Computed values

Li4Cl3Br in Cmmm by r²SCAN (remark: doubtful: it includes the strain energy of another functional's geometry) → formation energy -2.01 eV per atom
Ba2PbAs2 in Cmc21 by r²SCAN (remark: doubtful: it includes the strain energy of another functional's geometry) → formation energy -1.06 eV per atom
hexagonal CoSi2 in P6/mmm by MACE-MPA-0 (machine-learned potential) → formation energy 0.29 eV per atom [lab value: CoSi2 (Fm-3m): formation enthalpy -24.6 kcal/mol (298 K)]
tetragonal TaO2 in I4_1/amd by PBE → formation energy -2.55 eV per atom